DFT results

Compound, Space group, Case, Theory, Result
Ta2Te, P4/nmm, -, DFT-LDA, DOS within ~0.2 eV of EF 0.693 states/eV per atom
hexagonal Li3Sb, P63/mmc, "(0001) surface, 16.7 Å film", DFT (PBE), surface energy 0.35 J/m^2